First-principles data

According to r²SCAN+rVV10, In2PtPd (Fm-3m, no. 225) has a magnetic moment of 0.00 μ_B/atom.